Computed values

## CuPt-ordered InGaAs2 [R3m], (11-20) surface, 6.3 Å film
PBEsol+D3 results
remark: doubtful: it includes the strain energy of another functional's geometry
surface energy σ: 0.8 J/m²

## MgHg4S5 [I-4m2], (100) surface, 8.3 Å film
DFT-PBEsol results
surface energy σ: 0.3 J/m²